Task: estimate the RPBE at r²SCAN's lattice result for the $\mathrm{C_{O}}$-$\mathrm{N_{O}}$ associate in monoclinic hafnium(IV) oxide (charge +1, at a 3-fold site of O, C1 symmetry, local vibrational mode: the only one, mainly a stretch of N-C) (remark: its lab check passed, but had no case like this).
Answer: harmonic frequency 1442 cm^-1

Q: What does DFT (PBEsol) give for the band of the symmetric Si-Cl stretch of Cl bonded to Si (mixed with the skeletal bend at SiH bonded to two Cl and O; one mode per cell) at the reacting site before the step O-SiHCl2* + H2O → O-SiHCl(OH)* + HCl (earlier: SiHCl3 binds at O-H and loses Cl as HCl) on OH-terminated amorphous SiO$_2$ (4.1 OH nm⁻²) (1.5 nm² surface cell) (remark: such values missed their lab check in r2SCAN+rVV10; one small patch, and a learned potential made the glass; less sure, as it couples to atoms that were held)?
A: The harmonic vibrational frequency is 491 cm^-1.